Calculations on intermetallic V3Cr2Ga (#123) with r2SCAN yield a shear modulus of 73.3 GPa, an elastic modulus of 183 GPa, a Poisson's ratio σ of 0.25, a density of 6.79 g/cc, a bulk modulus −V(∂P/∂V) of 122 GPa and a universal anisotropy index A^U of 0.10.